Simulation summary

At the revTPSS level, Ca4Y2Pb2CO in P4/mmm shows a magnetic moment of 0.00 μB per atom. According to r2SCAN meta-GGA, Pt3ZnO4 in P-43n, no. 218 has a volume of 11.8 Å³ per atom.